CaHgIn2 (space group I4/mmm, tetragonal) / linear response in r²SCAN / total EPC strength 0.67
NaSc2S3 (space group C2/m, monoclinic), spin-orbit: if heavy / linear response in r²SCAN / total EPC strength 0.34